Calculated properties

Compound & Symmetry & Case & Method & Calculated blueshift of the optical absorption onset from the electronic band gap [eV] & 450 nm refractive index & Birefringence at 450 nm \\
\hline
LuMgScSe4 & Imma & gap: G0W0, wavelength: 450, thickness: 500 & an independent-particle absorption spectrum (r2SCAN, shifted to G0W0's gap) & 0.45 & 2.58 & 0.043 \\